Within scalar-relativistic MP2, the isolated neutral Ba–Lu diatomic system (state: lowest found, energy reference: free atoms) (remark: not checked against measurements; less sure, as one determinant describes the pair poorly) is found to have a pair potential V(r) at r = 2 Å of 6.949 eV and a pair potential V(r) at r = 2.8 Å of 0.542 eV. Within CCSD(T)//ωB97X-D3(BJ), the gas-phase dissociation BCl2(OH) → BCl2 + OH (remark: not checked against measurements) is found to have a BDE(0 K) of 6.29 eV. an extra Rb atom in OSG (SiCOH) in which one quarter of the bridges are CH2 (EF = Eg/2 above the VBM) was studied in HSE06 on r²SCAN geometries (remark: not checked against measurements; the glass is a bond-switching model), where its most stable charge state equals 1 e. Within r²SCAN+rVV10, InMe3 adsorbed on Ru(0001), with a quarter layer of O in hcp hollows (2×2) (molecular adsorbate, areal density 0.99 nm⁻²) (remark: at best metastable, as a reacted form is lower in r2SCAN+rVV10) is found to have a shortest adsorbate–surface In–Ru distance of 3.02 Å, a largest adsorption-induced change in In-C bond length of 0.048 Å and a largest adsorption-induced change in C-H bond length of 0.022 Å.